{"formula": "*Al(CH3)F2 → *Al(CH3)F + *F over Mo(321)", "xc": "rev-vdW-DF2", "remark": "this method missed its lab check", "activation barrier from the adsorbed reactant [eV]": 0.28, "energy of the transition state relative to the gas-phase reactant [eV]": -2.11}
{"formula": "(110) GaAs capped with HfO2", "case": "Hf atom (bonded to 6 O at 1.99 to 2.36 Å; 2.2 Å into the amorphous HfO2 from the interface) in a stack", "xc": "r2SCAN ΔSCF on HSE06 geometries", "remark": "atoms' shifts narrowly missed their lab check; one small model of the interface; the frozen core made Hf's shifts 21% too large in test molecules", "core-level Hf 4f binding-energy shift (relative to the mean line inside the amorphous HfO2) [eV]": 0.01}
{"formula": "isolated neutral P–P atom pair", "case": "pair energy minus the sum of the isolated-atom energies, lowest state found", "xc": "scalar-relativistic PBE0", "remark": "not checked against measurements", "interaction energy (1.5 Å apart) [eV]": 0.409, "interaction energy (1.6 Å apart) [eV]": -2.437, "interaction energy (1.8 Å apart) [eV]": -4.691}
{"formula": "monoclinic gallia", "case": "Pd(Ga) defect, ground-state configuration in each charge state", "xc": "DD-r2SCAN", "remark": "the supercell may bias an open shell's anisotropy; not checked against measurements", "slope of the formation energy with tensile biaxial strain in the (001) plane (charge 0) [meV/%]": -81, "slope of the formation energy with tensile strain under uniaxial stress along [100] (charge 0) [meV/%]": 6}
{"formula": "wurtzite Al0.67Sc0.33N doped with Ti (6.25% of cation sites), charge-compensated by cation vacancies (2.08% of cation sites)", "case": "cell and ions relaxed to zero stress, single Al28Sc16Ti3N48 SQS cell", "xc": "HSE06 on r2SCAN+rVV10 geometries", "remark": "this method missed its lab check", "calculated band gap (counting any defect levels) [eV]": 3.53}
{"formula": "the reaction CH2CCH2* + O* → CH2CCH* + OH* on Ru(10-11)", "xc": "harmonic transition-state theory on RPBE//rev-vdW-DF2", "log10 of the forward rate constant in s⁻¹ (200 °C, per site at unit coverages)": 1.2, "log10 of the forward rate constant in s⁻¹ (300 °C, per site at unit coverages)": 3.3, "log10 of the forward rate constant in s⁻¹ (400 °C, per site at unit coverages)": 4.7, "log10 of the backward rate constant in s⁻¹ (300 °C, per site at unit coverages)": 4.2}
{"formula": "polar orthorhombic (Pca21) Hf0.5Zr0.5O2 with Ca on 3.12% of the cation sites and compensating vacancies on 1.56% of the O sites", "case": "(001) film at +3% biaxial strain, one quasi-random Zr16Hf15CaO63 cell, uniform polarization reversal with the polar and spacer layers swapping roles", "xc": "r2SCAN+rVV10", "volume per cation site (at the transition state) [Å³]": 35.26, "calculated band gap (at the transition state) [eV]": 3.95}
{"formula": "neutral Sb atom interacting with a neutral Hg atom in vacuum", "case": "pair energy minus the sum of the isolated-atom energies, lowest state found", "xc": "scalar-relativistic ωB97M-V", "remark": "not checked against measurements", "interaction energy (0.9 Å apart) [eV]": 543.7, "interaction energy (1 Å apart) [eV]": 347.6, "interaction energy (1.1 Å apart) [eV]": 224.1, "interaction energy (1.2 Å apart) [eV]": 145.5, "interaction energy (1.3 Å apart) [eV]": 94.48, "interaction energy (1.4 Å apart) [eV]": 61.54}
{"formula": "4H-silicon carbide", "case": "Mg(Si)-V(Si) complex, 4H polytype, charge +1, spin 3/2, on the quasi-cubic site of Si and the quasi-cubic site of Si, about C1 symmetry, nucleus: Si with 4 C at 1.85 to 1.90 Å, 1.85 Å from the atom with the most spin", "xc": "r2SCAN on HSE06 geometries", "remark": "a state with opposed spins is lower; the ground state is unsure; the isotropic part lacks core polarization", "isotropic ²⁹Si hyperfine coupling a [MHz]": 17.8, "axial ²⁹Si hyperfine coupling b (A∥ = a + 2b) [MHz]": 0.43}
{"formula": "reaction H2* → 2 H* on Si-terminated tetragonal MoSi2(112) precovered with 3.2 CH per nm²", "case": "surface cell area 1.24 nm²", "xc": "optB88-vdW//rev-vdW-DF2", "remark": "the same calculation in rev-vdW-DF2 missed its lab check on clean surfaces' barriers; the surface itself rearranges", "activation barrier from the adsorbed reactant [eV]": 0.62, "reverse activation barrier from the separately adsorbed products [eV]": 1.94, "energy of the transition state relative to the gas-phase reactant [eV]": 0.52}
{"formula": "tungsten carbide", "sg": "P-6m2", "case": "free-standing [10-10] nanowire (d = 0.97 nm), modeled as a periodic W18C18 cell of 36 atoms", "xc": "PBEsol + non-self-consistent spin-orbit coupling on rescaled r2SCAN geometries", "remark": "a slightly lower magnetic state may exist", "density of states at the Fermi level [states/(eV atom)]": 0.523}
{"formula": "MgCl2(10-14) slab", "case": "reaction Mg* + 2 Cl* + 2 HNMe2(g) → Mg vacancy + Mg(NMe2)2(g) + 2 HCl(g) at a top Mg atom (originally bonded to 5 Cl), 1.56 nm² surface cell", "xc": "ωB97M-V//r2SCAN+rVV10", "remark": "r2SCAN+rVV10 missed its lab check on which materials etch", "overall reaction energy per atom removed [eV]": 6.69}
{"formula": "amorphous SiO2 surface with an OH density of 4.1 nm⁻²", "case": "reaction [C4H10O3P]* + Ru(chd)(CO)3 → [C4H10O3P]Ru(chd)(CO)2* + CO (Ru(chd)(CO)3 = tricarbonyl(1,3-cyclohexadiene)ruthenium) at a full inhibitor layer of butylphosphonic acid (bound by BuPO3H2 + OH* → PC4H10O3* + H2O; 3.4 per nm²), less one molecule per cell,, surface cell area 1.45 nm², p = 10 Pa", "xc": "transition-state theory on ωB97M-V//r2SCAN+rVV10", "remark": "not checked against measurements; no saddle was found; one patch of a glass that a learned potential made; the products lie above the transition state; the slab has a lower form; with estimated vibrations", "log10 of the reaction probability per collision (250 °C)": -8.6}
{"formula": "Cl on O's site in amorphous In-Ga-Zn oxide (In:Ga:Zn = 1:2:1)", "case": "at an O site originally bonded to Ga at 1.85 Å, Zn at 1.94 Å, In at 2.27 Å", "xc": "HSE06 hybrid DFT", "remark": "a learned potential made the glass; not checked against measurements; one site in one model", "transition level below conduction band (+1/-1) [eV]": -0.69}
{"formula": "tungsten", "sg": "Im-3m", "case": "exchange of a solute Ti atom with a neighboring W vacancy, hop length 2.74 Å, hop vector (0.5, 0.5, 0.5) in units of the lattice vectors a, b, c", "xc": "LAK + a wind-force scattering model", "remark": "the same calculation in r2SCAN missed its lab check; the calculated sign isn't robust; its sign is often wrong in transition metals", "electron-wind coefficient K, the wind's effective charge times the resistivity (negative if pushed along the electron flow) (current along the jump) [μΩ cm]": 17}
{"formula": "TiN(111) covered by 2/3 ML O + 1/3 ML OH, both on the N sites that continue the bulk lattice", "case": "F atom (in F2N; bonded to N; accepting an H bond from O) of reacted NF3 (split into F2N (on Ti) and F (on Ti)), adsorbate coverage of 1.08 per nm²", "xc": "PBEsol ΔSCF on r2SCAN+rVV10 geometries", "remark": "its lab check passed, but had no case like this; an idealized termination; other products may be lower", "core-level F 1s binding energy (from the Fermi level, calibrated to one measured line) [eV]": 686.41}
{"formula": "the first transition state in the aqueous cleavage of the Hf-O bond of Hf(OH)3-OAl(OH)2(H2O) (a cluster model of doped or mixed HfO2) by F⁻", "case": "3 further explicit waters, etchant at 1 mol/L, a path on which the metal first binds the new group; at this point: Hf-F forms", "xc": "B3LYP-D4/C-PCM", "Hf-O distance (bond to the leaving group) [Å]": 2.209, "magnitude of the imaginary frequency [cm-1]": 118, "Hf-F distance (forming bond) [Å]": 2.880, "angle between the forming bond and the bond to the leaving group [degrees]": 81}
{"formula": "reduced-density amorphous InGaZnO4 (ρ = 5.24 g cm⁻³)", "case": "O atom (bonded to 2 In and 1 Ga; 1.78 Å from the defect) at interstitial H (charge +1; as a hydroxyl; nearest metals In at 2.6 Å, In at 2.6 Å, In at 2.9 Å, Ga at 3.1 Å and In at 3.1 Å)", "xc": "LAK on r2SCAN geometries", "remark": "such values missed their lab check; a learned potential made the glass", "quadrupole coupling C_Q of ¹⁷O [MHz]": 3.23}
{"formula": "attack of aqueous F⁻, accompanied by NH4⁺, on SiO2 (modeled by the Si(OSiH3)3-OH cluster) with rupture of the Si–O bond", "case": "associative reaction path, 1 M etchant as a preformed complex, 3 added explicit waters", "xc": "B3LYP-D4/C-PCM", "remark": "this method missed its lab check", "Gibbs energy rise at 25 °C (between the two points that set ωB97M-V's barrier) [kJ/mol]": 79.2}
{"formula": "gas-phase dissociation SH(NEt2)⁻ (in loosely held pieces) → S(NEt2)⁻ + H", "xc": "ωB97M-V//ωB97X-D3(BJ)", "remark": "not checked against measurements", "dissociation energy at 0 K [eV]": 1.85}
{"formula": "w-CoO(0001) with a bridging OH density of 5.7 × 10¹⁴ cm⁻² (Co native oxide model)", "case": "reaction MoCl5 → MoCl4* + Cl* at a full inhibitor layer of acetylacetone (enol) (bound by Hacac + OH* → C5H7O2* + H2O; 2.8 per nm²), less one molecule per cell,, 1.40 nm² supercell", "xc": "optB88-vdW//r2SCAN+rVV10", "remark": "not checked against measurements; a product has no bond to the surface, and might desorb; a surface atom is drawn up, over an unknown barrier; this method nearly closes the oxide's gap", "reaction energy (from the separated reactants to the adsorbed products) [eV]": -3.50}
{"formula": "H-adsorbed NiSi(010) (21.3 atoms/nm² on the bare surface, Pnma setting with b shortest)", "case": "1.13 nm² surface cell", "xc": "r2SCAN+rVV10", "remark": "a rebuilt layer, which a real surface needn't reach; the starting surface has a lower form", "mean Bader charge before the modification (surface Ni bonded to 1 H of the added atoms) [e]": -0.44, "mean Bader charge after the modification (surface Ni bonded to 1 H of the added atoms) [e]": -0.44, "mean length of the intact back bonds to Si before the modification (surface Ni bonded to 1 H of the added atoms) [Å]": 2.380, "mean length of the intact back bonds to Si after the modification (surface Ni bonded to 1 H of the added atoms) [Å]": 2.306}
{"formula": "the gas-phase dissociative electron attachment e⁻ + ZnMe(iPr) → ZnMe + iPr⁻", "xc": "B2GP-PLYP-D3(BJ)//ωB97X-D3(BJ)", "remark": "not checked against measurements", "thermochemical threshold energy at 0 K [eV]": 2.96}
{"formula": "8-formula-unit anatase TiO2 cell containing 1 substitutional Sc_Ti and 1 interstitial Li_i", "case": "stress-free P1 cell, most stable atomic arrangement found, axes from the ideal anatase lattice (a ≤ b), evaluated for a single domain at 0 K with strain clamped", "xc": "DFT (PBEsol)", "remark": "the same calculation in r2SCAN+rVV10 missed its lab check; functionals give different space groups; seems to include a switch that may be irreversible; the cell is polar, so this may be a frozen ferroelectric's response", "permittivity between fields of ±1 MV/cm (along b)": 113, "polarization induced by 1 MV/cm (along b, in the stiffer sense) [μC/cm²]": 6.77, "energy density stored at 1 MV/cm (along b, in the stiffer sense) [J/cm³]": 3.11, "polarization induced by 1 MV/cm (along b, in the softer sense) [μC/cm²]": 12.99, "energy density stored at 1 MV/cm (along b, in the softer sense) [J/cm³]": 3.15}
{"formula": "gas-phase DI process e⁻ + ZnCl(NC4H8) → 2e⁻ + ZnCl⁺ + NC4H8", "case": "ligand: pyrrolidino", "xc": "B2GP-PLYP-D3(BJ)//ωB97X-D3(BJ)", "remark": "not checked against measurements", "thermochemical threshold energy at 0 K [eV]": 11.76}
{"formula": "fluorite calcium fluoride", "case": "Ti(i) defect", "xc": "r2SCAN meta-GGA", "Bader charge of the Ti atom (defect charge +2) [e]": 1.63, "Bader charge of the Ti atom (defect charge +1) [e]": 1.20, "Bader charge of the Ti atom (defect charge 0) [e]": 0.88}
{"formula": "amorphous 3:1:2 indium-gallium-zinc oxide", "case": "O atom (bonded to 3 In and 1 Ga; to 2 In and 1 Ga without the defect; 2.89 Å from the defect) at an O vacancy (charge 0; the missing O was bonded to 2 In and 2 Zn; nearest metals Zn at 1.7 Å, In at 2.0 Å, Zn at 2.3 Å, In at 2.5 Å and In at 3.2 Å)", "xc": "r2SCAN meta-GGA", "remark": "such values missed their lab check; a learned potential made the glass; it may ionize in a larger cell", "quadrupole coupling C_Q of ¹⁷O [MHz]": 2.97, "field-gradient asymmetry η": 0.48}
{"formula": "HfO2/SiO2 on strained Si0.5Ge0.5(001) lattice-matched in plane to Si", "case": "mean line of the regular Si atoms inside the amorphous SiO2 on the channel's lower face in a stack", "xc": "r2SCAN ΔSCF on HSE06 geometries", "remark": "one small model of the interface; the alloy is an ordered stand-in; the frozen core made Si's shifts 12% too large in test molecules; includes this model's interface dipole", "core-level Si 2p binding-energy shift (relative to the mean line inside the Si0.5Ge0.5) [eV]": 3.96}
{"formula": "Ru(EtCp)2 adsorbed on hydroxylated α-Al2O3(0001), with 15.3 bridging OH per nm²", "case": "coverage 0.73 × 10¹⁴ cm⁻², molecular state", "xc": "ωB97M-V//r2SCAN+rVV10", "remark": "not checked against measurements", "adsorption energy (negative if bound) [eV]": -1.13}
{"formula": "the gas-phase dissociative electron attachment e⁻ + TeF4 → TeF3 + F⁻", "xc": "PBE0-D3(BJ)//ωB97X-D3(BJ)", "remark": "not checked against measurements", "thermochemical threshold energy at 0 K [eV]": 1.00}
{"formula": "gas-phase reaction Si(NHtBu)(NMe2)3 → Si(NH2)(NMe2)3 + Me2C=CH2", "xc": "transition-state theory on ωB97M(2)//PBE0-D3(BJ)", "remark": "not checked against measurements", "log10 of the high-pressure rate constant in s⁻¹ (200 °C)": -19.6, "log10 of the high-pressure rate constant in s⁻¹ (300 °C)": -13.8, "log10 of the high-pressure rate constant in s⁻¹ (400 °C)": -9.8}
{"formula": "the gas-phase reaction Zn(OEt)2 → ZnH(OEt) + MeCHO", "xc": "PBE0-D3(BJ)", "magnitude of the transition state's imaginary frequency [cm-1]": 588, "C-H distance in the transition state (breaking bond) [Å]": 1.625, "Zn-O distance in the transition state (breaking bond) [Å]": 2.017, "Zn-H distance in the transition state (forming bond) [Å]": 1.631}